Computed values

With r2SCAN+rVV10, we obtain for the reaction Ru(tmm)(CO)3 → Ru(tmm)(CO)2* + CO (Ru(tmm)(CO)3 = tricarbonyl(trimethylenemethane)ruthenium) at a full inhibitor layer of acetylacetone (enol) (bound by Hacac + OH* → C5H7O2* + H2O; 2.8 per nm²) on wurtzite-type CoO(0001) surface with a bridging OH coverage of 5.7 nm⁻² (model of the native oxide of Co) (surface cell area 1.40 nm²) (remark: not checked against measurements) a reaction energy (from the separated reactants to the adsorbed products) of 1.48 eV and a reaction energy (from the separated reactants to the separated products) of 1.62 eV. With HSE06-D3(BJ)//r2SCAN+rVV10, we obtain for the etch step (*F)2(*O)2(*OH)GaF → the surface without it + GaF3(g) (GaF3 leaving; once the site has reacted with 3 HF) on clean amorphous InGaZnO4 surface (1.16 nm² supercell) (remark: not checked against measurements; one patch of a glass that a learned potential made; other bonds change too) a reaction energy (to the separated products) of 2.94 eV. Calculations on the reaction SiH2* → SiH* + H* (decomposition of an adsorbed fragment; the group's H moves to a surface Ge atom that is two bonds from its site) bridging the two atoms of one dimer (Ge and Ge) on otherwise clean Ge(001)-2×1, strained by +1.5% in its plane (2.64 nm² cell) with r2SCAN+rVV10 (remark: not checked against measurements) yield a reaction energy of 0.32 eV. With rev-vdW-DF2, we obtain for COH(a) → CO(a) + H(a) on the Si-terminated (112) face of the tetragonal polymorph of WSi2 (remark: not checked against measurements) a reaction energy (each species adsorbed separately) of -0.54 eV.